Calculated properties

- Tl2CuNiF6 (thallium copper nickel fluoride) [P4/mmm]: r2SCAN+U in-plane electron effective mass m*ab 3.3 mₑ, me*[001] 19 mₑ
- CsCdMoF6 (cesium cadmium molybdenum fluoride) [Imma]: r2SCAN+U electron effective mass along the a axis 0.55 mₑ, me*[001] 0.60 mₑ, me*[010] 0.68 mₑ
- Gd3YV4O16 [C222]: r2SCAN electron effective mass along the a axis 1.0 mₑ, me*[010] 1.4 mₑ, me*[001] 1.4 mₑ
- K3LaSi2O7 [P6_3/mmc]: r2SCAN in-plane electron effective mass m*ab 0.63 mₑ, me*[001] 0.58 mₑ